compound; space group; functional; mean spacing of the layers [Å]
Pt2SnSe6; No. 12; PBE+D3(BJ); 5.137
SnZrS2Se2; No. 6; PBE+D3(BJ); 5.938